formula  theory  remark  result
Pt3Al/a-Al2O3  r2SCAN with HSE06 band edges  a learned potential made the glass; doubtful  p-type barrier height 3.37 eV
a-Al0.7Y0.3O0.91N0.39 on top of 4H-SiC  r2SCAN with hybrid band edges  a learned potential made the glass  ΔE_v (barrier for holes) 1.35 eV
Ca on amorphous Al2O3  r2SCAN with HSE06 band edges  a learned potential made the glass; doubtful  p-type barrier height 5.11 eV
Y3Au/a-Al2O3  r2SCAN with HSE06 band edges  a learned potential made the glass; doubtful  p-type barrier height 5.03 eV
W on amorphous SiO2  r2SCAN with HSE06 band edges  a learned potential made the glass; doubtful  p-type barrier height 5.00 eV
Ba3Pt/a-HfO2  r2SCAN with HSE06 band edges  a learned potential made the glass; doubtful  p-type barrier height 4.64 eV
W/a-ZrO2  r2SCAN with HSE06 band edges  a learned potential made the glass; doubtful  p-type barrier height 3.86 eV
AuPt on amorphous Al2O3  r2SCAN with HSE06 band edges  a learned potential made the glass; doubtful  p-type barrier height 3.21 eV
NbTi/a-ZrO2  r2SCAN with HSE06 band edges  a learned potential made the glass; doubtful  p-type barrier height 4.03 eV
AlCu on amorphous Al2O3  r2SCAN with HSE06 band edges  a learned potential made the glass; doubtful  p-type barrier height 4.44 eV
a-La0.7Al0.3O1.5 on top of 4H-SiC  r2SCAN with hybrid band edges  a learned potential made the glass  ΔE_v (barrier for holes) 1.96 eV
CrTi/a-HfO2  r2SCAN with HSE06 band edges  a learned potential made the glass; doubtful  p-type barrier height 4.25 eV
AlRu/a-HfO2  r2SCAN with HSE06 band edges  a learned potential made the glass; doubtful  p-type barrier height 4.07 eV
Ca3Pt/a-HfSiO4  r2SCAN with HSE06 band edges  a learned potential made the glass; doubtful  p-type barrier height 5.05 eV
GaPt/a-Al2O3  r2SCAN with HSE06 band edges  a learned potential made the glass; doubtful  p-type barrier height 4.04 eV
Sr3Pt/a-Al2O3  r2SCAN with HSE06 band edges  a learned potential made the glass; doubtful  p-type barrier height 5.22 eV
Pb/a-HfO2  r2SCAN with HSE06 band edges  a learned potential made the glass; doubtful  p-type barrier height 3.75 eV
Ag3Ti/a-ZrO2  r2SCAN with HSE06 band edges  a learned potential made the glass; doubtful  p-type barrier height 4.01 eV
a-CaTiO3 on top of 4H-SiC  r2SCAN with hybrid band edges  a learned potential made the glass  ΔE_v (barrier for holes) 2.74 eV
Ca3Y/a-HfO2  r2SCAN with HSE06 band edges  a learned potential made the glass; doubtful  p-type barrier height 4.63 eV
amorphous Hf2La2O7 on 4H-SiC  r2SCAN with hybrid band edges  a learned potential made the glass  ΔE_v (barrier for holes) 2.03 eV
HfSb on amorphous HfO2  r2SCAN with HSE06 band edges  a learned potential made the glass; doubtful  p-type barrier height 4.16 eV
Ir3Sr/a-Al2O3  r2SCAN with HSE06 band edges  a learned potential made the glass; doubtful  p-type barrier height 4.70 eV
Ba3Al/a-HfSiO4  r2SCAN with HSE06 band edges  a learned potential made the glass; doubtful  p-type barrier height 5.11 eV